## In$_2$AlGaO$_6$ [R3, no. 146]
RPBE results
remark: doubtful: it includes the strain energy of another functional's geometry
alloy formation enthalpy from the R3c parent compounds InAlO$_3$ and InGaO$_3$: 3.062 meV atom⁻¹